Calculated properties

Within r²SCAN, Ni4PdCo3 in C2/m, monoclinic (biaxially strained by -1% in the (100) plane) is found to have a DOS within ~0.2 eV of EF of 0.862 states/eV per atom, a degree of spin polarisation around EF of -70.44 % and a highest spin magnetic moment among all atomic sites of 1.955 μB.
AgCuAu2Sn2 in Immm (-1% uniaxial strain along [100]) was studied in AM05 (remark: doubtful: it relaxed to a cell whose proportions differ from the given one's by over 8%), where its DOS within ~0.2 eV of EF equals 0.327 states/eV per atom, its energy relative to the unstrained structure equals 0.021 meV per atom and its uniaxial stress (+ tensile, − compressive) equals -0.194 GPa.
Within HSE12s, MgGaFe6 in P4/mmm, tetragonal (remark: doubtful: it relaxed to a cell whose proportions differ from the given one's by over 8%) is found to have a DOS within ~0.2 eV of EF of 0.399 states/eV per atom, a degree of spin polarisation around EF of -45.00 % and a highest spin magnetic moment among all atomic sites of 3.323 μB.
Al3In2NSb4 in R3m, rhombohedral was studied in r²SCAN, where its DOS within ~0.2 eV of EF equals 0.119 states/eV per atom.
Within PBEsol, Ni4PtFe3 in C2/m, monoclinic (biaxially strained by -4.5% in the (010) plane) is found to have a DOS within ~0.2 eV of EF of 0.796 states/eV per atom, a degree of spin polarisation around EF of -50.25 %, a highest spin magnetic moment among all atomic sites of 2.732 μB, an energy relative to the unstrained structure of 43.25 meV per atom and an average of the two in-plane principal stresses (tension taken as positive) of -14.65 GPa.
Within HSE06, Hf6SnBi2 in P-62m (+3% uniaxial strain along [0001]) is found to have a DOS within ~0.2 eV of EF of 0.294 states/eV per atom.
MnIr2Ge in Fm-3m was studied in optB88-vdW+SOC, where its DOS within ~0.2 eV of EF equals 0.679 states/eV per atom, its highest spin magnetic moment among all atomic sites equals 3.568 μB and its largest single-atom μ_orb (magnitude) equals 0.063 μB.
Within PBEsol, NbMo4N4 in I4/m, tetragonal is found to have a DOS within ~0.2 eV of EF of 0.379 states/eV per atom.
Pb2Nb3Ti3 in R32, rhombohedral was studied in PBEsol+SOC, where its DOS within ~0.2 eV of EF equals 1.588 states/eV per atom, its highest spin magnetic moment among all atomic sites equals 0.129 μB and its largest single-atom μ_orb (magnitude) equals 0.002 μB.
CoTaTi2 in Ama2, orthorhombic (in the Ti2TaIr lattice) was studied in LDA, where its DOS within ~0.2 eV of EF equals 1.275 states/eV per atom.
Within PBEsol, Pb2TaO4 in I4/mmm (on the lattice of Ba2TaO4) is found to have a DOS within ~0.2 eV of EF of 0.393 states/eV per atom.
GaInCr8 in P4/m, tetragonal (+1.5% shear, axes [110] and [001]) was studied in MS-B86bl, where its DOS within ~0.2 eV of EF equals 0.109 states/eV per atom and its highest spin magnetic moment among all atomic sites equals 1.954 μB.
AlCu2Pt in P4/mmm, tetragonal was studied in LAK, where its DOS within ~0.2 eV of EF equals 0.377 states/eV per atom and its average Fermi velocity equals 6.851 10⁵ m/s.
P2O2Te in I4/mmm was studied in LDA, where its DOS within ~0.2 eV of EF equals 0.214 states/eV per atom.
Pt2Co3Fe3 in P4mm, tetragonal was studied in r²SCAN, where its DOS within ~0.2 eV of EF equals 0.480 states/eV per atom, its degree of spin polarisation around EF equals -42.64 % and its highest spin magnetic moment among all atomic sites equals 3.251 μB.
Within PBEsol, anti-CdI2-type tantalum hemicarbide is found to have a DOS within ~0.2 eV of EF of 0.242 states/eV per atom.
Sn2AgSb in R-3m, rhombohedral (biaxially strained by -1% in the (0001) plane) was studied in r²SCAN, where its DOS within ~0.2 eV of EF equals 0.385 states/eV per atom, its average Fermi velocity equals 10.28 10⁵ m/s, its energy relative to the unstrained structure equals 0.828 meV per atom and its average of the two in-plane principal stresses (tension taken as positive) equals -0.467 GPa.
Within PBEsol, SnLa4Se3 in I4/mmm, tetragonal is found to have a DOS within ~0.2 eV of EF of 0.443 states/eV per atom.
rutile VO2 in P42/mnm (+1.5% shear strain between [001] and [100]) was studied in PBEsol, where its DOS within ~0.2 eV of EF equals 0.508 states/eV per atom, its degree of spin polarisation around EF equals 82.53 %, its highest spin magnetic moment among all atomic sites equals 1.015 μB, its energy relative to the unstrained structure equals 0.910 meV per atom and its shear stress component equals 2.010 GPa.
Within r²SCAN, Nb2Fe7 in Fmmm is found to have a DOS within ~0.2 eV of EF of 0.622 states/eV per atom, a degree of spin polarisation around EF of -17.95 % and a highest spin magnetic moment among all atomic sites of 2.384 μB.
Within OFR2, AlV4B5 in Amm2, orthorhombic is found to have a DOS within ~0.2 eV of EF of 0.469 states/eV per atom.
Ga2PtFe in P4/mmm, tetragonal (in the FeNiGa2 lattice) was studied in LDA, where its DOS within ~0.2 eV of EF equals 0.403 states/eV per atom, its average Fermi velocity equals 3.486 10⁵ m/s and its highest spin magnetic moment among all atomic sites equals 0.000 μB.
GaCoNiRu in F-43m, cubic was studied in PBEsol+SOC, where its DOS within ~0.2 eV of EF equals 1.067 states/eV per atom, its highest spin magnetic moment among all atomic sites equals 1.168 μB and its largest single-atom μ_orb (magnitude) equals 0.057 μB.
AlPd2Ta in P63/mmc, hexagonal was studied in PBEsol, where its DOS within ~0.2 eV of EF equals 0.604 states/eV per atom.